First-principles data

Task: estimate the transition-state theory on optB88-vdW//r2SCAN+rVV10 result for the reaction WCl5 → WCl4* + Cl* at a full inhibitor layer of (dimethylamino)trimethylsilane (bound by SiMe3(NMe2) → SiC5H14N* + ½ H2; 2.0 per nm²) on bare W(110) (1.48 nm² cell, gas at 10 Pa) (remark: not checked against measurements; from a constrained structure, not a true saddle; other bonds change too; the inhibitors move aside, over an unknown barrier; the product can fall back, so it assumes a further step that takes 1 s; with estimated vibrations).
Answer: log10 of the net rate per site in s⁻¹, ignoring competing reactions (250 °C) -0.8, log10 of the net rate per site in s⁻¹, ignoring competing reactions (400 °C) -0.7 and log10 of the net rate per site in s⁻¹, ignoring competing reactions (550 °C) -0.5

Task: estimate the transition-state theory on rev-vdW-DF2//r2SCAN+rVV10 result for the reaction O-H* + SiMe2(C2H4CF3)(NMe2) → O-SiMe2(C2H4CF3)* + HNMe2 (SiMe2(C2H4CF3)(NMe2) = (dimethylamino)dimethyl(3,3,3-trifluoropropyl)silane) on SiOCH model surface of methylated a-SiO₂ (2.8 Si-CH₃/nm², 1.4 OH/nm²) (1.45 nm² surface unit cell, gas-phase pressure of 10 Pa) (remark: this method missed its lab check on sticking probabilities; one patch of a glass that a learned potential made; the slab may have a lower form).
Answer: log10 of the net rate per site in s⁻¹, ignoring competing reactions (150 °C) -0.4, log10 of the net rate per site in s⁻¹, ignoring competing reactions (250 °C) -1.0, log10 of the net rate per site in s⁻¹, ignoring competing reactions (350 °C) -1.4 and log10 of the net rate per site in s⁻¹, ignoring competing reactions (450 °C) -1.7

Task: estimate the transition-state theory on optB88-vdW//r2SCAN+rVV10 result for the reaction C5H15N2Si* + H* → CH4 + C4H12N2Si* at a full inhibitor layer of tris(dimethylamino)(methyl)silane (bound by SiMe(NMe2)3 + H* → SiC5H15N2* + C2H7N; 1.8 per nm²) on a-Al₂O₃ (7.2 OH/nm²) (supercell area of 1.11 nm²) (remark: r2SCAN+rVV10 missed its lab check on layers' densities and losses; one patch of a glass that a learned potential made; the slab has a lower form; with estimated vibrations).
Answer: log10 of the net rate per site in s⁻¹, ignoring competing reactions (150 °C) -4.2, log10 of the net rate per site in s⁻¹, ignoring competing reactions (250 °C) -0.7, log10 of the net rate per site in s⁻¹, ignoring competing reactions (350 °C) 1.6 and log10 of the net rate per site in s⁻¹, ignoring competing reactions (450 °C) 3.4

Q: What does transition-state theory on optB88-vdW//r2SCAN+rVV10 give for the reaction [C6H3N3]H* + RuO4 → [C6H3N3]ORuO2(OH)* at a full inhibitor layer of benzotriazole (bound by benzotriazole → C6H4N3* + ½ H2; 4.7 per nm²) on bare Cu(111) (1.48 nm² cell, gas at 10 Pa) (remark: not checked against measurements; from a constrained structure, not a true saddle; the adsorbed precursor is ionized, so this holds only at about one per cell; with estimated vibrations)?
A: The log10 of the net rate per site in s⁻¹, ignoring competing reactions (150 °C) is -0.8, the log10 of the net rate per site in s⁻¹, ignoring competing reactions (250 °C) is -0.5 and the log10 of the net rate per site in s⁻¹, ignoring competing reactions (350 °C) is -0.4.

Q: What does transition-state theory on rev-vdW-DF2//r2SCAN+rVV10 give for the reaction N-H* + Ru(EtCp)2 → N-Ru(EtCp)* + EtCpH (Ru(EtCp)2 = bis(ethylcyclopentadienyl)ruthenium) at a full inhibitor layer of acetic acid (bound by AcOH + NH2* → C2H3O2* + NH3; 4.3 per nm²) on amorphous Si3N4 with 4.3 NH2 and 4.3 NH per nm² (1.16 nm² cell, gas at 10 Pa) (remark: not checked against measurements; a spectator ligand has slipped on or left its metal; its edge-sharing tetrahedra may be unusually reactive; one patch of a glass that a learned potential made; the slab has a lower form; with estimated vibrations)?
A: The log10 of the net rate per site in s⁻¹, ignoring competing reactions (150 °C) is -28.0, the log10 of the net rate per site in s⁻¹, ignoring competing reactions (250 °C) is -23.0 and the log10 of the net rate per site in s⁻¹, ignoring competing reactions (350 °C) is -19.5.

Task: estimate the transition-state theory on rev-vdW-DF2//r2SCAN+rVV10 result for the reaction MoOCl4 → MoOCl3* + Cl* at a full inhibitor layer of butanethiol (bound by BuSH → C4H9S* + ½ H2; 5.6 per nm²) on bare TiN(100) (1.78 nm² cell, gas at 10 Pa) (remark: not checked against measurements; from a constrained structure, not a true saddle; its electronic state is in doubt; other bonds change too; the adsorbed precursor is ionized, so this holds only at about one per cell; the inhibitors move aside, over an unknown barrier; the product can fall back, so it assumes a further step that takes 1 s; the reference layer relaxed to a lower form; with estimated vibrations).
Answer: log10 of the net rate per site in s⁻¹, ignoring competing reactions (250 °C) -20.5, log10 of the net rate per site in s⁻¹, ignoring competing reactions (400 °C) -19.1 and log10 of the net rate per site in s⁻¹, ignoring competing reactions (550 °C) -18.2

Task: estimate the transition-state theory on r2SCAN+rVV10 result for the reaction O-H* + HfI4 → O-HfI3* + HI on a-HfO₂ (6.7 OH/nm²) (1.19 nm² surface unit cell, gas-phase pressure of 10 Pa) (remark: this method missed its lab check on sticking probabilities; one patch of a glass that a learned potential made; with estimated vibrations).
Answer: log10 of the net rate per site in s⁻¹, ignoring competing reactions (150 °C) 3.8, log10 of the net rate per site in s⁻¹, ignoring competing reactions (250 °C) 3.9, log10 of the net rate per site in s⁻¹, ignoring competing reactions (350 °C) 3.9 and log10 of the net rate per site in s⁻¹, ignoring competing reactions (450 °C) 3.9

Task: estimate the transition-state theory on r2SCAN+rVV10 result for the reaction HfI4 → HfI3* + I* on a-Ta₂O₅ (4.7 OH/nm²) (1.27 nm² surface unit cell, gas-phase pressure of 10 Pa) (remark: this method missed its lab check on sticking probabilities; a lower path may exist; includes a surface proton's move; one patch of a glass that a learned potential made; the product can fall back, so it assumes a further step that takes 1 s; the saddle covers only part of the step; the slab has a lower form; with estimated vibrations).
Answer: log10 of the net rate per site in s⁻¹, ignoring competing reactions (150 °C) -6.5, log10 of the net rate per site in s⁻¹, ignoring competing reactions (250 °C) -5.5, log10 of the net rate per site in s⁻¹, ignoring competing reactions (350 °C) -4.9 and log10 of the net rate per site in s⁻¹, ignoring competing reactions (450 °C) -4.4

Q: What does transition-state theory on optB88-vdW//r2SCAN+rVV10 give for the reaction [C4H9S]* + HfCl4 → Cl* + [C4H9S]HfCl3* at a full inhibitor layer of butanethiol (bound by BuSH → C4H9S* + H*; 4.4 per nm²) on bare NiSi(010), in the setting Pnma, whose b is the shortest axis (1.13 nm² cell, gas at 10 Pa) (remark: not checked against measurements; other bonds change too; the product can fall back, so it assumes a further step that takes 1 s; the slab has a lower form; with estimated vibrations)?
A: The log10 of the net rate per site in s⁻¹, ignoring competing reactions (150 °C) is -3.4, the log10 of the net rate per site in s⁻¹, ignoring competing reactions (250 °C) is -5.3 and the log10 of the net rate per site in s⁻¹, ignoring competing reactions (350 °C) is -6.5.

Q: What does transition-state theory on rev-vdW-DF2//r2SCAN+rVV10 give for the reaction SiMe3(NHSiMe3) → hmds* + H* (by N-H scission; SiMe3(NHSiMe3) = hexamethyldisilazane) on clean Ru(0001) (1.01 nm² surface unit cell, gas-phase pressure of 10 Pa) (remark: this method missed its lab check on sticking probabilities; assumes that the H is carried off; with estimated vibrations)?
A: The log10 of the net rate per site in s⁻¹, ignoring competing reactions (150 °C) is -4.9, the log10 of the net rate per site in s⁻¹, ignoring competing reactions (250 °C) is -4.5, the log10 of the net rate per site in s⁻¹, ignoring competing reactions (350 °C) is -4.3 and the log10 of the net rate per site in s⁻¹, ignoring competing reactions (450 °C) is -4.0.

Task: estimate the transition-state theory on rev-vdW-DF2//r2SCAN+rVV10 result for the reaction [C4H9S]* + HfCl4 → Cl* + [C4H9S]HfCl3 at a full inhibitor layer of butanethiol (bound by BuSH + OH* → C4H9S* + H2O; 5.7 per nm²), less one molecule per cell, on wurtzite CoO(0001) with 5.7 bridging OH per nm² (a model of native cobalt oxide) (1.40 nm² surface unit cell, gas-phase pressure of 10 Pa) (remark: not checked against measurements; from a constrained structure, not a true saddle; the constraint may raise the top; the products lie above the transition state; this method nearly closes the oxide's gap; with estimated vibrations).
Answer: log10 of the net rate per site in s⁻¹, ignoring competing reactions (150 °C) -9.9, log10 of the net rate per site in s⁻¹, ignoring competing reactions (250 °C) -8.0 and log10 of the net rate per site in s⁻¹, ignoring competing reactions (350 °C) -6.6

Q: What does transition-state theory on optB88-vdW//r2SCAN+rVV10 give for the reaction MoCp2H2 → C10H11Mo* + H* (by C-H scission; MoCp2H2 = bis(cyclopentadienyl)dihydridomolybdenum) at a full inhibitor layer of butanethiol (bound by BuSH → C4H9S* + ½ H2; 5.9 per nm²), less one molecule per cell, on bare Mo(110) (1.54 nm² cell, gas at 10 Pa) (remark: not checked against measurements; assumes that the H is carried off; from a constrained structure, not a true saddle; the inhibitors move aside, over an unknown barrier; the top may be a constrained point on the way into the layer; with estimated vibrations)?
A: The log10 of the net rate per site in s⁻¹, ignoring competing reactions (150 °C) is -8.6, the log10 of the net rate per site in s⁻¹, ignoring competing reactions (250 °C) is -7.1 and the log10 of the net rate per site in s⁻¹, ignoring competing reactions (350 °C) is -6.1.